DFT results

r2SCAN+rVV10 gives HgInSBr (P3m1) a mercury 5d occupation number per atom of 9.9, a mean energy of the filled mercury 5d states measured from the valence band edge of -6.08 eV, an indium 5s occupation number per atom of 1.1, a mean energy of the filled indium 5s states measured from the valence band edge of -5.31 eV, an indium 5p occupation number per atom of 1.7 and a sulfur 3p occupation number per atom of 4.6.
DFT (r2SCAN) gives trigonal intermetallic La14Co3Au6 (P3m1) an atomic volume of 29.5 Å^3/atom.
DFT (r2SCAN) predicts that triclinic barium aluminum oxide Ba3Al4O9 (P-1) has a bulk-to-shear modulus ratio of 2.58, a v_l of 5.42 km s⁻¹, a transverse speed of sound of 2.74 km s⁻¹, an average speed of sound of 3.07 km s⁻¹, a Debye temperature of 364 K and a minimum phonon thermal conductivity of 0.96 W/(m K).
DFT (r2SCAN) predicts that monoclinic Ba2CaBi2CuF14 (C2/c) has a shortest Cu–F bond length of 1.89 Å, a shortest Bi–F bond length of 2.18 Å, a shortest Ca–F bond length of 2.23 Å and a shortest Ba–F bond length of 2.59 Å.
r2SCAN+rVV10 predicts that Ruddlesden-Popper Ba3Zr2S7 (I4/mmm) has an elastic tensor component C11 of 141 GPa, an elastic tensor component C12 of 29.4 GPa, an elastic tensor component C13 of 35.1 GPa, an elastic tensor component C33 of 124 GPa, an elastic tensor component C44 of 25.0 GPa and an elastic tensor component C66 of 30.1 GPa.
DFT (r2SCAN) predicts that Dy3Sc2S7 (C2/m) has a real part of the relative permittivity at 633 nm of 5.0 and an imaginary part of the dielectric constant at a wavelength of 633 nm of 0.67.
DFT (r2SCAN) gives orthorhombic intermetallic Hf6FeZn5 (Immm) an enthalpy of formation of -0.21 eV/atom.
r2SCAN+U gives MnGaMoO6 (P42nm) an n-type DOS effective mass of 3.9 m_0, an effective density of states for electrons at T = 300 K of 2e+20 per cm³, an energy offset of the next same-spin conduction band of 0.00 eV, a separation between the spin-up and spin-down conduction band minima of 0.72 eV, an effective hole mass of 1.5 m_0 and a valence-band density-of-states effective mass of 3.1 m_0.
DFT (r2SCAN) predicts that CuPdAsS2 (Cmc21) has a shortest Cu–S bond length of 2.22 Å, a shortest As–S bond length of 2.26 Å and a shortest Pd–S bond length of 2.43 Å.
DFT (r2SCAN) predicts that Pb(OH)At (Pnma) has a lead 6s occupation number per atom of 1.9, a mean energy of the filled lead 6s states measured from the valence band edge of -6.73 eV, a lead 6p occupation number per atom of 1.2, a mean energy of the filled lead 6p states measured from the valence band edge of -2.81 eV, an oxygen 2p occupation number per atom of 4.9 and a mean energy of the filled oxygen 2p states measured from the valence band edge of -4.13 eV.
r2SCAN+rVV10 predicts that trigonal CrTeI (P3m1) has a m(Cr) of 3.20 μ_B, a m(Te) of -0.23 μ_B and a m(I) of -0.05 μ_B.
DFT (r2SCAN) predicts that tetragonal intermetallic Ru4PtGa5 (P4/mmm) has a volume-specific absorption cross-section σ_abs/V of a small sphere in H₂O (400–700 nm) of 17 μm²/μm³ and a volume-specific absorption cross-section σ_abs/V of a small sphere in H₂O (700–1350 nm) of 9.6 μm²/μm³.
r2SCAN+rVV10 predicts that monoclinic C4H5CdN2O4P (P2_1/c) has a shortest O–H bond length of 0.99 Å, a shortest C–H bond length of 1.08 Å, a shortest C–N bond length of 1.33 Å, a shortest P–O bond length of 1.52 Å and a shortest Cd–O bond length of 2.23 Å.
DFT (r2SCAN) gives cubic francium rubidium lutetium fluoride Fr2RbLuF6 (Fm-3m) a mean Bader charge on francium atoms of 0.94 e, a mean Bader charge on rubidium atoms of 0.90 e, a mean Bader charge on lutetium atoms of 2.32 e and a mean Bader charge on fluorine atoms of -0.85 e.
DFT (r2SCAN) gives trigonal lithium praseodymium cobalt hydride Li2PrCoH8 (P-3m1) an ab-plane effective electron mass of 0.82 m_0 and an electron effective mass along c of 0.47 m_0.
r2SCAN+U predicts that trigonal zinc manganese oxide Zn4MnO5 (P3m1) has a m_e* of 0.24 m_0.
DFT (r2SCAN) predicts that BaPdZn2Ga (Imm2) has a Fermi-level density of states of 0.42 per eV per atom.
DFT (r2SCAN) predicts that Mg13Pt2 (P-1) has an enthalpy of formation of -0.29 eV/atom.
DFT (r2SCAN) predicts that Ni3CuZn4 (I4/mmm) has a principal component of the electric field gradient at the copper site of 3.16 ×10²¹ V/m², an EFG asymmetry parameter η at the Cu site of 0.00, a Cu quadrupolar coupling magnitude of 16.8 MHz, a maximum copper nuclear quadrupole resonance (NQR) frequency of 8.42 MHz, a principal component of the electric field gradient at the zinc site of 1.78 ×10²¹ V/m² and an EFG asymmetry parameter η at the Zn site of 0.88.
r2SCAN+rVV10 gives triclinic C16H11FeNO5S2 (P-1) a shortest H–C bond length of 1.08 Å, a shortest C–O bond length of 1.14 Å, a shortest N–C bond length of 1.33 Å, a closest C–C contact distance of 1.36 Å, a shortest C–S bond length of 1.74 Å and a shortest Fe–C bond length of 1.77 Å.
r2SCAN+U gives monoclinic BaMo(PO4)2 (C2/m) a mean Bader charge on barium atoms of 1.72 e, a mean Bader charge on molybdenum atoms of 2.51 e, a mean Bader charge on phosphorus atoms of 3.88 e and a mean Bader charge on oxygen atoms of -1.50 e.
r2SCAN+rVV10 gives triclinic C13H9ClN2O4 (P-1) a carbon 2p occupation number per atom of 2.5, a mean energy of the filled carbon 2p states measured from the valence band edge of -5.48 eV, a hydrogen 1s occupation number per atom of 0.6, a mean energy of the filled hydrogen 1s states measured from the valence band edge of -6.68 eV, an oxygen 2p occupation number per atom of 4.6 and a mean energy of the filled oxygen 2p states measured from the valence band edge of -3.68 eV.
DFT (r2SCAN) predicts that tetragonal molybdenum antimonide Mo5Sb4 (I4/m) has a R(450 nm) of 51 %, a R(550 nm) of 48 %, a R(633 nm) of 47 % and a R(650 nm) of 47 %.
DFT (r2SCAN) predicts that monoclinic intermetallic La4RuRh (P2_1/c) has an average QTAIM atomic volume of La of 31.0 Å³, an average QTAIM atomic volume of Ru of 35.5 Å³ and an average QTAIM atomic volume of Rh of 35.8 Å³.
DFT (r2SCAN) predicts that orthorhombic manganese nickel arsenide MnNiAs (Pnma) has a principal component of the electric field gradient at the manganese site of -1.74 ×10²¹ V/m², an EFG asymmetry parameter η at the Mn site of 0.34, a Mn quadrupolar coupling magnitude of 13.9 MHz, a maximum manganese nuclear quadrupole resonance (NQR) frequency of 4.07 MHz, a principal component of the electric field gradient at the nickel site of 1.36 ×10²¹ V/m² and an EFG asymmetry parameter η at the Ni site of 0.08.
r2SCAN+rVV10 gives In4Se3S (Pmn21) a mean Bader charge on indium atoms of 0.90 e, a mean Bader charge on selenium atoms of -0.86 e and a mean Bader charge on sulfur atoms of -1.02 e.
DFT (r2SCAN) gives orthorhombic strontium titanium osmium oxide Sr4TiOsO8 (Cmmm) a net spin moment of 0.14 Bohr magnetons per atom.
DFT (r2SCAN) gives orthorhombic intermetallic MgPdAl (Imma) an enthalpy of formation of -0.65 eV/atom.
r2SCAN+rVV10 predicts that TaWSe4 (Pm) has a bulk modulus B_0 of 50 GPa.
DFT (r2SCAN) predicts that monoclinic KAlP2S7 (C2) has an enthalpy of formation of -0.75 eV/atom.
DFT (r2SCAN) predicts that rhombohedral intermetallic Zr2V3Fe (R-3m) has a λ at the reflectance dip of 400 nm and a reflectivity at the bottom of the spectral dip of 54 %.
DFT (r2SCAN) gives monoclinic intermetallic MnNi4Ga (C2/m) a resistivity × MFP, worst axis of 23.1 ×10⁻¹⁶ Ω m².